a-In–Ga–Zn–O with cation ratio In:Ga:Zn = 4:2:3, In atom (bonded to 5 O at 2.03 to 2.22 Å), pristine, quenched model 6 by LAK on r²SCAN geometries (remark: such values missed their lab check, which had only other elements; a learned potential made the glass) -> nuclear quadrupole interaction constant C_Q(¹¹⁵In) 194 MHz
gaseous [CaF2]2 by PBE0-D3(BJ) -> shortest centre–ligand Ca–F bond length 1.995 Å, max. Ca-F bond length (central atom to ligand) 2.287 Å, intrinsic atomic orbital partial charge on the central calcium 1.87 e, Bader partial charge on the Ca centre 1.64 e, central atom–central atom distance 2.955 Å